DFT results

Task: estimate the r2SCAN meta-GGA result for Al4CdAs4S (space group #160) (remark: doubtful).
Answer: c-axis lattice thermal conductivity at 300 K 7.768 W/m·K

Q: What does PBEsol+DMFT give for Al2CoTi (space group #123)?
A: The long-time d-shell moment in the paramagnet (maximum over sites) is 0.445 μB, the largest instantaneous d-electron local moment is 1.648 μB and the quasiparticle mass enhancement is 1.515.

Q: What does HSE06 hybrid DFT give for ordered TiSi0.5Ge0.5 (space group #47)?
A: The ΔHf is -0.5 eV/atom.

Q: What does PET-OMat-S (machine-learned potential) give for B2 FeCo (-3% (111) biaxial strain, out-of-plane dimension fixed)?
A: The lowest q = 0 optical phonon frequency ν_opt (minus sign if imaginary) is 250.1 cm^-1.

Task: estimate the LDA+SOC result for IrPdO4 (space group Cmmm).
Answer: magnetic moment 0.0 Bohr magnetons per atom

Q: What does GGA-PBEsol give for GaAl2BN4 (space group I-4)?
A: The unit cell dimension a is 4.234 Å, the unit-cell edge length c is 8.376 Å, the crystal density is 4.214 g/cm³, the mean distance to the closest neighbouring atom is 1.726 Å, the d_min(B–first shell) is 1.616 Å and the largest B–ligand distance in the first coordination shell is 1.616 Å.

Task: estimate the r2SCAN meta-GGA result for BP (space group #187).
Answer: density of states within about 0.2 eV of the Fermi energy 0.276 states/eV per atom, mean carrier speed at the Fermi energy 15.40 10⁵ m/s and total energy per atom referenced to the zinc-blende (B3) structure 1481 meV per atom

Task: estimate the GGA-PBEsol result for Zr2Si (space group #140).
Answer: ΔHf -0.8 eV/atom
As measured, it has a formation enthalpy of -210 kJ/mol (298 K).

Q: What does DSH give for Hf2N2Se (space group P63/mmc)?
A: The calculated bandgap is 1.6 eV.

Task: estimate the HSE06 hybrid DFT result for CdCu2Cl4 (space group #111).
Answer: calculated bandgap 2.5 eV

Task: estimate the PET-OMat-S+D3(BJ) (machine-learned potential) result for Ag3K2RbSb2 (space group #166).
Answer: ΔHf -0.3 eV/atom

Q: What does PET-MAD-S 1.6 (machine-learned potential) give for Zn6Pd3Ta2Zr (space group #44)?
A: The V/N is 15 Å³ per atom.

Task: estimate the r2SCAN meta-GGA result for Sn2ReHfS8 (space group #12).
Answer: density of states within about 0.4 eV of the Fermi energy 0.466 states/eV per atom

Task: estimate the HISS+SOC result for Ga3RuCaLi (space group #160) ((0001)-plane biaxial strain: -0.75%).
Answer: calculated bandgap 0.0 eV

Q: What does r2SCAN meta-GGA give for CuLi5O4 (space group #12) (remark: doubtful)?
A: The directionally averaged hole effective mass (harmonic mean) is 3.268 mₑ.

Task: estimate the GGA-PBEsol result for inverse Heusler CoFe2Si (space group #216).
Answer: lowest q = 0 optical phonon frequency ν_opt (minus sign if imaginary) 268.2 cm^-1